{"formula": "free-standing (001) slab of monoclinic (P21/c) Hf0.5Zr0.5O2 with 6 cation layers", "case": "Hf and Zr in alternate planes, with 3 H2O taken up on each face per 27 Å² cell", "xc": "r2SCAN on r2SCAN+rVV10 geometries", "remark": "not checked against measurements; some molecules are loosely bound and turn easily; sensitive to the arrangement of H", "size of the vacuum-level shift from one face to the other [eV]": 1.15}